Simulation summary

LiCuGa2Se2S2 [No. 5] | PBEsol+D3(BJ) (remark: doubtful: it includes the strain energy of another functional's geometry) | mixing energy relative to LiCuGa2Se4 and LiCuGa2S4 in the I-4 structure: 3.811 meV atom⁻¹